Simulation summary

We ran HSE06 ΔSCF on a Si atom (bonded to 3 Si at 2.35 to 2.49 Å; 2.0 Å from the defect's centre; 7.8 Å into the Si from the interface) at a Si vacancy (charge 0; 8.8 Å into the Si from the interface) in a stack of model 3 of the SiO$_2$/Si(001) interface (remark: atoms' shifts narrowly missed their lab check; one small model of the interface; the frozen core made Si's shifts 12% too large in test molecules; not converged with the cell's size) and found that its Si 2p core-level shift relative to the mean binding energy inside defect-free Si is 0.05 eV.